Simulation summary

Crystal; Space group; Case; Functional; Remark; Substitution energy [eV]
Hf₃Si₃N₈; C2; substitutional indium on the silicon site (site 2 of 2), 1/6 substitution; DFT (PBEsol); -; 2.35
Cs₂BaCd₂Te₄; P1̄; substitutional iodine on the tellurium site (3-fold site), 1/12 substitution; TPSS; doubtful: it includes the strain energy of another functional's geometry; 0.59
FePt₃; P4/mmm; substitutional antimony on the iron site, 1/8 substitution; DFT (PBEsol); -; 0.18
MnFe₂Ni; P4mm; substitutional copper on the nickel site, 1/9 substitution; SevenNet-l3i5 (machine-learned potential); -; 0.17
Y3NiIn2Ga3; P31m; Al substituting for Ga, 1 in 9; HSE06 hybrid DFT; -; -0.05
V2Ir3Al; P4/mmm; Zn substituting for Al, 1 in 4; rVV10; doubtful: it includes the strain energy of another functional's geometry; 1.30
Hf₅Ti₂C₇; P1̄; substitutional tantalum on the hafnium site (site 3 of 3), 1/10 substitution; DFT (PBEsol); -; 0.18
RhPd₂; I4/mmm; substitutional hafnium on the rhodium site, 1/9 substitution; SevenNet-0 (machine-learned potential); -; -4.15
Gd2Sn2O7; Fd-3m; Si substituting for O (next to 4 Gd), 1 in 28; DFT (PBEsol); -; 12.49
CuBiHfS4; Imma; Zr substituting for Hf, 1 in 4; DFT (PBEsol); -; -0.05
Zn7S4Te3; R3m; Se substituting for Te (site 1 of 3), 1 in 9; DFT (PBEsol); doubtful: it relaxed to a cell whose proportions differ from the given one's by over 8%; -0.80
In₂AlN₂P; Pm; substitutional selenium on the phosphorus site (next to 4 In), 1/4 substitution; r²SCAN+SOC; doubtful: it includes the strain energy of another functional's geometry; -0.04